Calculated properties

Ti2NbCN2 (P3m1), neutral C vacancy, 24-atom cell, from the pure elements
functional: PBE
remark: doubtful: it includes the strain energy of another functional's geometry
formation energy: 0.94 eV

La2SbBi (R-3m), neutral Bi-on-Sb antisite, 28-atom cell, from the pure elements
functional: LDA
remark: doubtful: it includes the strain energy of another functional's geometry
formation energy: 0.31 eV

rhombohedral SnPbMg2Li4 (R-3m), neutral vacancy on the Sn sublattice, 32-atom cell, chemical potentials of the pure elements
functional: PBE
remark: doubtful
formation energy: 1.98 eV

Zn6S5Se (P3m1), neutral Se interstitial, 36-atom cell, from the pure elements
functional: PBEsol
remark: doubtful: it includes the strain energy of another functional's geometry
formation energy: 2.10 eV

Ga3AlN4 (P3m1), neutral Ga vacancy (site 3 of 3), 32-atom cell, from the pure elements
functional: LDA
formation energy: 7.83 eV

trigonal Sc2Ge2Te5 (P-3m1), neutral vacancy on the Ge sublattice, 36-atom cell, chemical potentials of the pure elements
functional: LDA
remark: doubtful: it includes the strain energy of another functional's geometry
formation energy: 0.48 eV

tetragonal Al2CuCo (P4/mmm), neutral antisite Cu on the Al sublattice, 32-atom cell, chemical potentials of the pure elements
functional: r2SCAN
remark: doubtful: it includes the strain energy of another functional's geometry
formation energy: 1.19 eV

trigonal GaIn2Sb3 (P3m1), neutral vacancy on the Sb sublattice (next to 3 Ga and 1 In), 24-atom cell, chemical potentials of the pure elements
functional: PET-OMAD-S (machine-learned potential)
formation energy: 2.40 eV

W2MoReS8, neutral vacancy on the W sublattice in a sheet, 36-atom cell, chemical potentials of the pure elements
functional: PBEsol
formation energy: 3.84 eV

trigonal TaSiC2 (P3m1), neutral vacancy on the C sublattice (site 6 of 6), 36-atom cell, chemical potentials of the pure elements
functional: AM05
remark: doubtful: it includes the strain energy of another functional's geometry
formation energy: 1.45 eV

NaCl-type indium monotelluride, neutral vacancy on the Te sublattice, indium-rich, 32 atoms/cell
functional: MACE-MPA-0 (machine-learned potential)
formation energy: 0.52 eV

Cu2O (Pn-3m), neutral Cu vacancy, 24-atom cell, Cu-rich
functional: r2SCAN
remark: doubtful: it includes the strain energy of another functional's geometry
formation energy: 0.55 eV

trigonal In2CO (P3m1), neutral vacancy on the In sublattice (next to 3 C and 1 O), 36-atom cell, chemical potentials of the pure elements
functional: PBE
formation energy: 4.28 eV

monoclinic WSSe (Pm), neutral vacancy on the Se sublattice (site 4 of 4), 24-atom cell, chemical potentials of the pure elements
functional: PBE+D3(BJ)
formation energy: 2.95 eV

cubic In2PtLi (Fm-3m), neutral antisite Li on the In sublattice, 32-atom cell, chemical potentials of the pure elements
functional: PET-MAD-S 1.6 (machine-learned potential)
formation energy: -0.47 eV

δ-MoN (P63mc), neutral Mo vacancy (site 2 of 2), 32-atom cell, N-rich
functional: LDA
remark: doubtful: it includes the strain energy of another functional's geometry
formation energy: -0.08 eV